DFT results

r2SCAN predicts that an In atom (with a share of the trapped electrons; neighbours O at 2.08, 2.19 and 2.24 Å; nearest metal Zn at 2.59 Å; 1.79 Å from the defect) at an O vacancy (charge 0; the missing O was bonded to 2 In and 1 Zn; nearest metals In at 1.8 Å, Zn at 2.2 Å, In at 2.5 Å, Ga at 3.3 Å and In at 3.6 Å) in amorphous InGaZnO4 of low density (4.75 g/cm³) (remark: a learned potential made the glass; includes a lasting rearrangement of the glass) has a gain ΔNs in sphere-integrated s-state occupation, referenced to the same atom in the defect-free system of 0.19.
r²SCAN+rVV10 on rescaled PBEsol geometries gives the open [1-100] step on the (0001) surface of Co in P63/mmc (vicinal (11-26), 3.7 Å terraces, step height 1 ML, no reconstruction, avg. of 2 alternating steps) (remark: such dipoles came out smaller than the few measured ones) a step dipole per period along the edge (positive values lower the work function) of 0.311 D.
scalar-relativistic r²SCAN predicts that an isolated neutral P–Ar atom pair (head-on approach along the lowest potential curve found, at the stated c.m. energy) (remark: not checked against measurements) has an internuclear separation at closest approach for E = 1 eV of 2.447 Å, an internuclear separation at closest approach for E = 3 eV of 1.906 Å, an internuclear separation at closest approach for E = 10 eV of 1.508 Å, an internuclear separation at closest approach for E = 30 eV of 1.237 Å, an internuclear separation at closest approach for E = 100 eV of 0.954 Å and an internuclear separation at closest approach for E = 300 eV of 0.669 Å.
rev-vdW-DF2 gives gaseous Hf(C16H20)(BH4)2 (C16H20 has SMILES CC(C)(c1ccc[cH-]1)C(C)(C)c1ccc[cH-]1) (from the crystal with space group P-1, 2 formula units per primitive cell, hypothetical packing copied from the Zr analogue) a total dipole moment μ_tot of 6.56 D, an average Hf–C bond length of 2.496 Å and an average Hf–B bond length of 2.535 Å.
B2GP-PLYP-D3(BJ)//ωB97X-D3(BJ) predicts that gaseous MoSCl2 (name: dichlorosulfidomolybdenum) (remark: not checked against measurements; spin-contaminated) has a first vertical ionization energy of 8.96 eV, a first adiabatic ionization energy of 8.60 eV, a vertical electron affinity (VEA) of 2.11 eV, an adiabatic electron affinity (AEA) of 2.40 eV and an anion vertical electron detachment energy (VEDE) of 2.74 eV.
RPBE//rev-vdW-DF2 predicts that CH2CHCH2* on O-precovered Ir(211), 3.7 O nm⁻² (cell cross-section 1.09 nm^2) (remark: the same calculation in rev-vdW-DF2 missed its lab check on clean surfaces) has an energy of formation from CH4(g) and H2(g) of 3.08 eV and an adsorption energy difference from the bare surface (positive if weaker) of 1.21 eV.
r²SCAN on r²SCAN+rVV10 geometries gives a C atom (bonded to 3 H and C; one of 3 alike) of intact adsorbed GaEt3 on NH2/NH-terminated a-Si3N4 (4.3 NH2 nm⁻², 4.3 NH nm⁻²) (adsorbate coverage of 0.86 per nm²) (remark: one small patch, and a learned potential made the glass; the surface is metastable, as it has a lower form) a ground-state q_Bader(C) of 0.01 e, a Bader charge on core-ionised C, counting the hole's positive charge of -1.09 e, a core-hole-induced increase in the adsorbate's Bader electron count (overestimates CT) of 0.07 and an initial-state C 1s CLS range over like atoms (max − min) of 0.11 eV.
transition-state theory on HSE06-D3(BJ)//r²SCAN+rVV10 predicts that 3-hexyne adsorbed on amorphous Ta2O5 with 4.7 OH/nm² (simulation cell cross-section 1.27 nm²) (remark: not checked against measurements; one patch of a glass that a learned potential made; the slab has a lower form) has an activation energy of non-dissociative desorption at 250 °C (Arrhenius) of 1.01 eV, a common logarithm of k_des in s⁻¹ for the molecularly adsorbed species leaving intact at 150 °C of 5.0, a common logarithm of k_des in s⁻¹ for the molecularly adsorbed species leaving intact at 250 °C of 7.3, a common logarithm of k_des in s⁻¹ for the molecularly adsorbed species leaving intact at 350 °C of 8.9 and a common logarithm of k_des in s⁻¹ for the molecularly adsorbed species leaving intact at 450 °C of 10.0.
LAK + Landauer transport gives Al substituting for Sc at the Σ11 (113)[1-10] symmetric tilt grain boundary in L12 Al3Sc (1.81 solute atoms per nm²) (remark: the same calculation in r2SCAN missed its lab check on pure metals' clean boundaries; may not be converged) a segregation-induced change in GB specific resistance of -0.29 fΩ m², an areal resistance of 1.49 fΩ m², a ⟨R⟩, average electron reflection probability of 46.0 % and a conductance per area from the Landauer formula of 0.3088 ×10¹⁵ S/m².
rev-vdW-DF2 predicts that the band of the symmetric Si-H stretch of SiH2 bonded to Cl and Si (one mode per cell) at the reacting site after the step SiH2Cl2(g) → SiH2Cl* + Cl* (at the two atoms of one dimer (bare Si and bare Si)) on otherwise H-covered Si(001)-2×1 (2.4 nm² cell) (remark: the product may have lower forms) has a bond length averaged over the stretching bonds of 1.496 Å.
PBEsol predicts that LaAlO3 (perovskite) (single-domain C2/m phase at 0 K, (111) thin film with -2% in-plane biaxial strain, axes apc ≤ bpc ≤ cpc, strain held fixed) (remark: not checked against measurements) has an out-of-plane differential permittivity averaged over fields from −1 to +1 MV/cm of 25.1, an out-of-plane ΔP at 1 MV/cm of 2.14 μC cm⁻² and an out-of-plane energy storage density at 1 MV/cm of 1.07 J/cm³.
r²SCAN+rVV10//rev-vdW-DF2 gives C2H5* → C2H4* + H* on Si/Ti-terminated Ti5Si3(0001) (remark: not checked against measurements; run without spin, with rev-vdW-DF2's change with spin added; the program warned about an electronic state) a ΔEr (each adsorbed species calculated separately) of -0.78 eV.
DD-PBE0 predicts that a water molecule taken up intact or as two OH groups by an amorphous oxide of indium, gallium and zinc in the atomic ratio 2:3:1 (at a site beside a void where it rests at charge 0 as two hydroxyls, with O bonded to Ga at 1.92 Å, In at 2.26 Å, and O bonded to Ga at 1.85 Å, In at 2.28 Å, Fermi level at the conduction band minimum, against water vapour) (remark: a learned potential made the glass; not checked against measurements, and a related check on crystals missed; without dispersion; one site in one model) has an energy of formation for charge state 0 of -1.04 eV.
r²SCAN-D4/SMD//B3LYP-D4 gives the aqueous cleavage of the Sn-O bond of Sn(OH)3-OSn(OH)2CH3 (a cluster model of a tin-oxo resist) by F⁻ (extra explicit waters: 3, etchant: 1 M, path: new group binds to the metal first) (remark: this method missed its lab check; the metal has fewer neighbors than in many solids, so may react far more easily than its film; the metal may hold too few waters; ωB97M-V's barriers on metals are below measured ones; forms with a further bridge, which can be much lower, were left out) a free energy of activation ΔG_act (25 °C, max. rise from reactants or any prior minimum) of 49.8 kJ mol⁻¹ and a log10(k_Eyring/s⁻¹) per bond at 25 °C with 1 mol/L etchant of 4.1.
r²SCAN+rVV10 gives the reaction OH* + FC6H4NH2 → C6H5FN* + H2O on methylated amorphous SiO2 (a model of SiOCH), with 2.8 Si-CH3 and 1.4 OH per nm² (1.45 nm² cell) (remark: this method missed its lab check on barriers; one patch of a glass that a learned potential made; the slab may have a lower form) an energy barrier with respect to the adsorbed state of 1.80 eV and a transition-state level, with the zero of energy at the separated reactants of 0.86 eV.
ωB97M-V//r²SCAN+rVV10 predicts that the reaction OH* + H* → H2O(g) (recombinative desorption) at two neighbouring top atoms (Ga-OH and Ga-H) on GaN(0001) with H background coverage around the reaction site (H coverage of 3/4 monolayer, surface supercell of 1.05 nm²) (remark: not checked against measurements) has a ΔE_rxn (separated products) of 3.07 eV, a reaction energy ΔE before by-product desorption, products adsorbed of 1.71 eV and an energy of desorption of the gaseous product of 1.36 eV.
ωB97M-V//ωB97X-D3(BJ) predicts that free-electron attachment to gas-phase Mo(CO) producing the atomic molybdenum anion and neutral CO (remark: not checked against measurements) has a thermodynamic threshold (T = 0 K) of -0.34 eV.
r2SCAN predicts that V_ScV_Si in ScSi in Cmcm (remark: not checked against measurements; a lower path may exist; uses lower magnetic states in which it wasn't relaxed) has a migration volume ΔVm (∥ a) of -4.3 Å³, a Vineyard prefactor for migration along a of 390 THz and a magnitude of the imaginary frequency at the saddle point for migration along a of 3.8 THz.
PBEsol ΔSCF on HSE06 geometries gives an O atom (bonded to 4 Hf at 2.13 to 2.28 Å; 4.8 Å into the amorphous HfO2 from the interface) in a stack of amorphous In2O3 capped with amorphous HfO2 (remark: atoms' shifts narrowly missed their lab check; one small model of the interface; includes this model's interface dipole) an oxygen 1s binding energy minus its average over the interior of the amorphous In2O3 layer of 0.03 eV, an initial-state shift ΔEB of the O 1s level relative to its mean in the interior of the amorphous In2O3 of -0.44 eV and a final-state part of the O 1s CLS (vs. a-In2O3 interior mean) of 0.47 eV.
r²SCAN+rVV10 gives a vacuum-separated HfO2 (001) slab containing 4 cation planes and constructed from the tetragonal structure (space group P42/nmc) (hkl in the 3.6 × 3.6 × 5.2 Å cell setting, 2 H2O/25 Å² adsorbed on each face) (remark: not checked against measurements; the film left that phase as it relaxed, and what it became depends on the search) an interlayer spacing between cation layers 1 and 2 (numbered from the surface, averaged over both faces) of 2.629 Å and an interlayer spacing between cation layers 2 and 3 (numbered from the surface, averaged over both faces) of 2.613 Å.
HSE06 on r²SCAN geometries gives an O atom (bonded to 2 Ga and 1 Zn at 1.85 to 2.03 Å) in a-In–Ga–Zn–O with cation ratio In:Ga:Zn = 1:2:1 (no defects, quench #4) (remark: such values missed their lab check; a learned potential made the glass) a ¹⁷O quadrupole coupling constant (C_Q) of 5.81 MHz.
HSE06 on r²SCAN+rVV10 geometries predicts that Pca2₁ Hf0.5Zr0.5O2 with 6.25% Ti on the cation sites (film orientation (001), +2% biaxial strain, single quasi-random Hf15Zr15Ti2O64 supercell, lowest unconstrained path located for switching 32 formula units) has a theoretical bandgap energy (at the transition state) of 4.73 eV.
HSE06 on r²SCAN+rVV10 geometries predicts that a free-standing (110) film of 8 cation layers cut from tetragonal (P42/nmc) Hf0.5Zr0.5O2 (indexed on a 3.6 × 3.6 × 5.2 Å cell, Hf and Zr in alternate planes, with 2 H2O taken up on each face per 26 Å² cell) (remark: not checked against measurements; it may have no barrier to the lower form; sensitive to the arrangement of H; only metastable; the k-mesh can miss a band edge) has an ionization energy averaged over both surfaces of 6.68 eV, a depth of the conduction band minimum below the vacuum level, averaged over both faces of 0.75 eV and a theoretical bandgap energy (counting any surface states) of 5.93 eV.
rev-vdW-DF2 with HSE06 band edges predicts that a phosphorus substitutional on selenium (P_Se) in sphalerite ZnSe (using elemental reference phases for the atomic chemical potentials) (remark: not checked against measurements) has an energy of defect formation with the Fermi level at the gap centre of 1.38 eV and a defect charge state q (EF at midgap) of -1 e.